SnPSe3 (Pc), Ge substituting for P (site 1 of 2), 1 in 8 by rev-vdW-DF2 (remark: doubtful: it includes the strain energy of another functional's geometry) => substitution energy 0.23 eV